## TaV2N3 in P63mc
GGA-PBEsol results
frequency of the lowest Γ-point optical mode (negative values denote imaginary frequencies): 36.37 1/cm